Simulation summary

compound & space group & functional & result \\
\hline
tetragonal K$_{2}$WOCl$_{5}$ & I4mm & r²SCAN+U+rVV10 & absolute local spin moment on W including SOC 0.32 μ_B \\
rhombohedral KOsF$_{6}$ & R$\bar{3}$ & r2SCAN & absolute local spin moment on Os including SOC 1.37 μ_B \\
trigonal CsRbNpF$_{6}$ & P$\bar{3}$1c & r²SCAN+U & absolute local spin moment on Np including SOC 2.45 μ_B; total spin magnetization with SOC 2.87 μB per formula unit \\
monoclinic Rb$_{2}$PuSe$_{3}$ & C2/m & r²SCAN+rVV10 & absolute local spin moment on Pu including SOC 4.03 μ_B; total spin magnetization with SOC 3.88 μB per formula unit \\
rhombohedral Tl$_{2}$MnCr$_{3}$F$_{12}$ & R$\bar{3}$m & r²SCAN+U & absolute local spin moment on Mn including SOC 4.25 μ_B; absolute local spin moment on Cr including SOC 2.67 μ_B; total spin magnetization with SOC 5.00 μB per formula unit \\
cubic Fr$_{2}$RbCuF$_{6}$ & Fm$\bar{3}$m & r2SCAN & absolute local spin moment on Cu including SOC 1.21 μ_B \\
Rb3LiPa2Te6 & C2/m & r²SCAN+rVV10 & absolute local spin moment on Pa including SOC 0.98 μ_B \\
tetragonal Co$_{2}$Pt$_{9}$Cu & P4/mmm & r2SCAN & absolute local spin moment on Co including SOC 2.30 μ_B \\